Calculated properties

NiV2S4 in C2/m, +3.38% shear strain between [100] and [010] | DFT (PBEsol) | average DOS within approximately ±0.2 eV of the Fermi level: 0.784 states/eV per atom
Mg2ZnSTe2 in P3m1 | DFT (PBE) | minimum optical phonon frequency ω_min at the Γ point (imaginary modes negative): 33.62 cm-1
Al2Cu in C2/m, -1% biaxial strain in the (001) plane | EAM (force field) | strain-induced change in total energy: 2.990 meV/atom | average in-plane stress (σxx + σyy)/2 (tensile > 0): -3.597 GPa
Pt₂SnS₆ in P3̄1m | GLLB-SC | effective mass of electrons: 0.77 m_0
Ga₂InAsSb₂ in Cm, +1.6% strain applied along the [100] axis | DFT (PBEsol) | theoretical bandgap: 0.00 eV
AlNi₄As₃ in P6̄m2 | DFT (PBE) | average DOS within approximately ±0.4 eV of the Fermi level: 0.520 states/eV per atom
Mg2SnSiN4 in I-4, -1% biaxial strain in the (001) plane | HSE06@PBE | theoretical bandgap: 3.44 eV
In₃Ag in Immm | DFT (PBEsol) | crystal density: 7.850 g/cc | mean nearest-neighbour distance: 2.919 Å | a: 3.158 Å | unit-cell edge length b: 4.771 Å | c-axis lattice parameter: 12.70 Å | mean Ag-site bond distance (CN = 10): 2.966 Å